DFT results

## epsilon-Ti2N in P42/mnm, +0.8% uniaxial strain along [110]
GFN1-xTB (tight binding) results
energy relative to the unstrained structure: 0.221 meV/atom
stress along the uniaxial loading direction (positive for tension): 0.707 GPa